## (2×2)-O_hcp/Ru(0001) at θ_O = 0.25, Nb atom (bonded to 5 Cl, and to O of the surface) of intact adsorbed NbCl5, surface coverage 0.99 nm⁻²
r2SCAN on r2SCAN+rVV10 geometries results
Bader charge of Nb (ground state): 2.19 e
Bader charge of Nb (with the core hole, counting its charge): 1.77 e
adsorbate's gain of Bader electrons with the core hole (which overstates the charge transfer): 1.20

## hafnium carbide (Fm-3m), vacancy-mediated niobium diffusion, substitutional on the Hf site, paired with V_Hf
r²SCAN results
Bader charge of Nb (in the lowest state): 1.76 e
magnetic moment of Nb (in the lowest state): 0 μB
relaxation volume (in the lowest state): -0.4 Å³
shortest Nb-C distance (in the lowest state): 2.09 Å